According to ωB97M-V//ωB97X-D3(BJ), the gas-phase dissociation BH(NMe2)⁺ → BH⁺ + NMe2 (remark: not checked against measurements) has a D(0 K) of 8.07 eV.
At the ωB97M-V//ωB97X-D3(BJ) level, the breakup of the free negative ion MoHF⁻ into MoH⁻ and F fragments (remark: not checked against measurements; a ground state's spin is unsure) shows a D(0 K) of 5.77 eV.
According to ωB97M-V//ωB97X-D3(BJ), the gas-phase dissociation Co(allyl)(CO)3⁻ (rearranged) → Co(allyl)(CO)2⁻ + CO (remark: not checked against measurements; the double hybrid and the other functionals disagree) has a D(0 K) of 0.72 eV.
According to ωB97M-V//ωB97X-D3(BJ), gas-phase fragmentation of the SnF(OH)2⁻ anion to F⁻ and neutral Sn(OH)2 (remark: not checked against measurements) has a D(0 K) of 2.89 eV.
At the ωB97M-V//ωB97X-D3(BJ) level, the gas-phase dissociation BMe2(OH2)⁺ → BMe(OH2)⁺ + CH3 (remark: not checked against measurements) shows a D(0 K) of 5.16 eV.
According to ωB97M-V//ωB97X-D3(BJ), the reaction RuF2Cl⁺(g) → RuF2(g) + Cl⁺(g) (remark: not checked against measurements; a ground state's spin is unsure) has a D(0 K) of 4.96 eV.
According to ωB97M-V//ωB97X-D3(BJ), WCl5(OH2)⁺ → WCl5⁺ + H2O (gas phase) (remark: not checked against measurements; far from the other functionals; a structure keeps a stray imaginary mode) has a D(0 K) of 1.04 eV.
At the ωB97M-V//ωB97X-D3(BJ) level, the gas-phase dissociation SnF2Cl⁺ → SnFCl + F⁺ (remark: not checked against measurements) shows a D(0 K) of 10.65 eV.
According to ωB97M-V//ωB97X-D3(BJ), gas-phase fragmentation of the NClBr2⁻ anion to Br⁻ and neutral NClBr (remark: not checked against measurements) has a D(0 K) of 0.27 eV.
According to ωB97M-V//ωB97X-D3(BJ), the gas-phase dissociation MoO2Cl2(NMe3)⁺ (in loosely held pieces) → MoO2Cl(NMe3) + Cl⁺ (remark: not checked against measurements) has a D(0 K) of 7.91 eV.
At the ωB97M-V//ωB97X-D3(BJ) level, the gas-phase dissociation CF3OCF3⁺ → CF3O⁺ (much stretched) + CF3 (parent molecule: bis(trifluoromethyl) ether) (remark: not checked against measurements; DFT may falsely share the charge between the ion's pieces) shows a D(0 K) of 4.42 eV.
According to ωB97M-V//ωB97X-D3(BJ), the breakup of free ZnCl2(CO)⁺ into the CO⁺ fragment ion and its neutral partner ZnCl2 (remark: not checked against measurements) has a D(0 K) of 3.70 eV.
At the ωB97M-V//ωB97X-D3(BJ) level, the gas-phase dissociation GeH2(tBu)⁺ → GeH(tBu) + H⁺ (remark: not checked against measurements) shows a D(0 K) of 8.87 eV.
At the ωB97M-V//ωB97X-D3(BJ) level, the reaction CClBr2⁺(g) → CClBr(g) + Br⁺(g) (remark: not checked against measurements) shows a D(0 K) of 6.04 eV.
According to ωB97M-V//ωB97X-D3(BJ), the gas-phase dissociation RuMeF2⁺ → RuMeF + F⁺ (remark: not checked against measurements; a ground state's spin is unsure) has a D(0 K) of 12.35 eV.
According to ωB97M-V//ωB97X-D3(BJ), the gas-phase dissociation Mo(NtBu)(NMe2)2⁺ → Mo(NMe2)2⁺ + NtBu (remark: not checked against measurements) has a D(0 K) of 4.76 eV.
At the ωB97M-V//ωB97X-D3(BJ) level, the gas-phase dissociation SnCl3(OSiMe3)⁺ → SnCl3⁺ + OSiMe3 (remark: not checked against measurements) shows a D(0 K) of 3.23 eV.
At the ωB97M-V//ωB97X-D3(BJ) level, the gas-phase dissociation RuCp(dmpd)⁺ → Ru(dmpd)⁺ + Cp (dmpd: 2,4-dimethylpentadienyl) (remark: not checked against measurements) shows a D(0 K) of 4.31 eV.
At the ωB97M-V//ωB97X-D3(BJ) level, the gas-phase dissociation NiHI⁺ (rearranged) → NiI + H⁺ (remark: not checked against measurements) shows a D(0 K) of 7.61 eV.
According to ωB97M-V//ωB97X-D3(BJ), gas-phase fragmentation of the SiFBr2I⁻ anion to I⁻ and neutral SiFBr2 (remark: not checked against measurements) has a D(0 K) of 1.48 eV.
According to ωB97M-V//ωB97X-D3(BJ), gas-phase fragmentation of the MoOF2⁻ anion to F⁻ and neutral MoOF (remark: not checked against measurements) has a D(0 K) of 3.97 eV.
At the ωB97M-V//ωB97X-D3(BJ) level, the reaction MoCl4Br⁺(g) → MoCl4(g) + Br⁺(g) (remark: not checked against measurements; far from the other functionals) shows a D(0 K) of 3.34 eV.
According to ωB97M-V//ωB97X-D3(BJ), the gas-phase dissociation SiH3(hfac)⁻ → SiH3⁻ + hfac (hfac: hexafluoroacetylacetonato) (remark: not checked against measurements) has a D(0 K) of 4.77 eV.
According to ωB97M-V//ωB97X-D3(BJ), the gas-phase dissociation NbOCl2⁺ → NbOCl + Cl⁺ (remark: not checked against measurements) has a D(0 K) of 9.07 eV.